formula  system  theory  remark  thermodynamic threshold energy at 0 K [eV]
gas-phase DEA channel AlH(NCO) + e⁻ → AlH⁻ + NCO  -  PBE0-D3(BJ)//ωB97X-D3(BJ)  not checked against measurements  3.59
gas-phase dissociative electron attachment e⁻ + InMe3(NH3) → InMe2(NH3)⁻ (as loosely held pieces) + CH3  -  r2SCAN-D4//ωB97X-D3(BJ)  not checked against measurements  1.69
gas-phase dissociative electron attachment e⁻ + Si2Me6 → SiMe3⁻ + SiMe3  -  PBE0-D3(BJ)//ωB97X-D3(BJ)  not checked against measurements  2.57
dissociative electron attachment to gas-phase SnCl3(NH2) forming NH2⁻ and SnCl3  -  ωB97M-V//ωB97X-D3(BJ)  not checked against measurements  2.36
the gas-phase ion-pair formation e⁻ + MoCp2H2 → MoCp2H⁺ + H⁻ + e⁻  -  PBE0-D3(BJ)//ωB97X-D3(BJ)  not checked against measurements  8.11
electron-induced cleavage of a free GaCl3(C2H4) molecule into neutral GaCl3, the C2H4⁺ fragment ion and 2 outgoing electrons  -  ωB97M-V//ωB97X-D3(BJ)  not checked against measurements  10.70
electron-induced cleavage of a free HfO(OH)2 molecule into neutral HfO(OH), the OH⁺ fragment ion and 2 outgoing electrons  -  CCSD(T)//ωB97X-D3(BJ)  not checked against measurements  18.10
the gas-phase dissociative ionization e⁻ + BCl2(Me-amd) → BCl(Me-amd) + Cl⁺ + 2 e⁻  Me-amd: N,N'-dimethylacetamidinato  PBE0-D3(BJ)//ωB97X-D3(BJ)  not checked against measurements  17.36
gas-phase ion-pair dissociation e⁻ + SeCl2 → SeCl⁺ + Cl⁻ + e⁻  -  PBE0-D3(BJ)//ωB97X-D3(BJ)  not checked against measurements  8.27
gas-phase DEA reaction NI3 + e⁻ → NI2 + I⁻  -  CCSD(T)//ωB97X-D3(BJ)  not checked against measurements  -1.97
gas-phase dissociative ionization e⁻ + SiCl2(OMe) → SiCl(OMe)⁺ + Cl + 2 e⁻  -  CCSD(T)//ωB97X-D3(BJ)  not checked against measurements  11.79
gas-phase dissociative ionization e⁻ + EtNH2 → NH2CH2CH2 + H⁺ + 2 e⁻  parent molecule: ethylamine  B2GP-PLYP-D3(BJ)//ωB97X-D3(BJ)  this method's mean absolute error is over its lab check's limit  17.79
gas-phase dissociative electron attachment e⁻ + SiMe2(OEt)2 → SiMe(OEt)2 + CH3⁻  -  ωB97M-V//ωB97X-D3(BJ)  not checked against measurements  4.10
the gas-phase dissociative electron attachment e⁻ + Co(CO)(NO)(CNMe) → Co(CO)(CNMe) + NO⁻  CNMe: methyl isocyanide  ωB97M-V//ωB97X-D3(BJ)  not checked against measurements; the double hybrid and the other functionals disagree; spin-contaminated  1.43
the gas-phase dissociative electron attachment e⁻ + NiCl2(OH2) → NiCl(OH2) + Cl⁻  -  r2SCAN-D4//ωB97X-D3(BJ)  not checked against measurements  0.10
gas-phase ion-pair dissociation e⁻ + MoOF4 → MoOF3⁺ + F⁻ + e⁻  -  ωB97M-V//ωB97X-D3(BJ)  not checked against measurements  10.16